Computed values

Crystal	Space group	System	Functional	Remark	Result	expt.
hexagonal B2O3 (boric oxide)	P-62c	-	r²SCANh	-	theoretical least direct gap 8.09 eV; density 1.02 g/cm³; energy above competing phases 40 meV/atom	B2O3 (amorphous, vitreous): density 1.81 g/cm³
trigonal LiPb4GdTh6Cl36	P3	-	r²SCAN+rVV10	the magnetic order is undecided	net magnetic moment 0.15 μB/atom	-
L12 Pt3Sn	Pm-3m	(221) surface plane	r²SCAN	-	surface energy 1.51 J/m2	-
rhombohedral TlZnRhSe3	R3m	-	r²SCAN	-	formation energy -0.60 eV/atom	-
KFeAs2O7	P21/c	-	r²SCAN+U	-	density 3.69 g/cm³; energy above competing phases -33 meV/atom	KFeAs2O7 (P-1): density 3.799 g/cm³ (single crystal, calculated from X-ray cell, X-ray diffraction)
cubic La3GeC	Pm-3m	-	r²SCAN+rVV10	-	shear modulus 43 GPa; Young's modulus 106 GPa	-
LiPd3H4	Pm-3m	-	r²SCAN	-	bulk modulus 152 GPa	-
Ag2Nb3Se6	Pbcn	-	r²SCAN	-	volume 21.9 Å³/atom	-